Crystal	Symmetry	System	Method	Result
IrCo4Ni3	P3m1	-	r2SCAN	heat of formation 0.0 eV atom⁻¹
CaO2	C2/c	(010) surface, 5.3 Å film	MACE-MPA-0 (machine-learned potential)	surface formation energy 1.6 J m-2
AgS2	Cc	neutral S vacancy (site 4 of 4), 36-atom supercell, S-rich conditions	r2SCAN+D4	formation energy E_f 0.7 eV
SrMgAu	Pnma	(010) surface, 8.9 Å film	PBEsol	surface formation energy 0.7 J m-2